Computed values

## AlI* on Al-terminated Al₃Ti(110)
detailed balance with unit sticking on r2SCAN+rVV10//rev-vdW-DF2 results
remark: the same calculation in rev-vdW-DF2 missed its lab check on binding energies
log10 k_des (s⁻¹) at 200 °C: -11.3
log10 k_des (s⁻¹) at 300 °C: -6.5
log10 k_des (s⁻¹) at 400 °C: -3.2